First-principles data

[non-SCC DFTB+LJ (tight binding)] cubic boron nitride(1 1 0) slab, slab thickness = 15.3 Å: surface formation energy = 1.7 J/m2
[DFT-PBEsol] tetragonal In₄AlP₂As₃(1 0 0) slab (I-4m2), slab thickness = 6.3 Å: surface formation energy = 0.7 J/m2
[DFT (LDA)] orthorhombic nickel monosilicide(1 0 0) slab (Pnma), slab thickness = 5.0 Å: surface formation energy = 2.5 J/m2
[DFT-PBE] tetragonal LaFe₂P₂(1 0 1) slab (I4/mmm), slab thickness = 10.7 Å (remark: doubtful): surface formation energy = 1.6 J/m2
[DFT-PBEsol] monoclinic magnesium metasilicate (MgSiO₃) (C2/m), (1 0 0)-oriented surface, slab thickness = 5.2 Å: surface formation energy = 1.1 J/m2
[PBE+D3(BJ)] RbLaCl4 (R-3m), (11-20) surface, 10.2 Å film: surface formation energy = 0.3 J/m2
[DFT-PBEsol] orthorhombic lithium metatantalate (LiTaO₃) (Cmcm), (0 1 0)-oriented surface, slab thickness = 7.5 Å: surface formation energy = 3.1 J/m2
[DFT (LDA)] PtPdSi2 (Pmn21), (100) surface, 7.1 Å film (remark: doubtful: it includes the strain energy of another functional's geometry): surface formation energy = 1.7 J/m2
[DFT (LDA)] HfWCN (P3m1), (11-20) surface, 4.5 Å film (remark: doubtful: it includes the strain energy of another functional's geometry): surface formation energy = 3.4 J/m2
[DFT-PBE] HfZrCN (R3m), (11-20) surface, 4.9 Å film (remark: doubtful: it includes the strain energy of another functional's geometry): surface formation energy = 3.3 J/m2
[PET-OMAD-S (machine-learned potential)] Cu2ClI (Pmc21), (010) surface, 7.0 Å film: surface formation energy = 0.0 J/m2
[DFT-PBEsol] AlN (Fm-3m), (110) surface, 4.3 Å film: surface formation energy = 3.8 J/m2